α-cristobalite SiO₂(101) with 4.9 Q3 silanols (single Si-OH) per nm², reaction O-Hf(NEtMe)3* + H2Se → O-Hf(NEtMe)2(SeH)* + HNEtMe (co-reactant's ligand exchange; following O-H* + Hf(NEtMe)4 → O-Hf(NEtMe)3* + HNEtMe; the grafted Hf is bonded to one O and one OH of the surface), 1.63 nm² cell
functional: HSE06-D3(BJ)//r²SCAN+rVV10
remark: not checked against measurements; includes a rearrangement after desorption; other bonds change too
desorption energy of the gaseous product: -0.67 eV